Cs2Pd3Po4 [Fmmm] was studied in r2SCAN+rVV10 shifted to the HSE06 gap, where its n(0) equals 3.45, its ε$_{∞}$ equals 11.9, its refractive index at 589 nm equals 3.14, its birefringence Δn at long wavelengths equals 0.528, its optical anisotropy Δn (589 nm) equals 0.928 and its direct absorption onset at α = 1 μm⁻¹ equals 0.85 eV.

Within r2SCAN shifted to the HSE06 gap, Na$_{3}$BO$_{3}$ [P2$_{1}$/c, #14] is found to have a n(0) of 1.52, an ε$_{∞}$ of 2.31, a refractive index at 589 nm of 1.53, a birefringence Δn at long wavelengths of 0.028, an optical anisotropy Δn (589 nm) of 0.030 and an Abbe value of 53.

MgHfO$_{3}$ [R$\bar{3}$, #148] was studied in r2SCAN shifted to the HSE06 gap, where its n(0) equals 1.90, its ε$_{∞}$ equals 3.59, its refractive index at 589 nm equals 1.92, its birefringence Δn at long wavelengths equals 0.081, its optical anisotropy Δn (589 nm) equals 0.086 and its Abbe value equals 52.

Within r2SCAN shifted to the HSE06 gap, Cu2GaSbS4 [Pmn21] is found to have a n(0) of 3.07, an ε$_{∞}$ of 9.44, a refractive index at 589 nm of 3.81, a birefringence Δn at long wavelengths of 0.193, an optical anisotropy Δn (589 nm) of 0.726 and a direct absorption onset at α = 1 μm⁻¹ of 1.69 eV.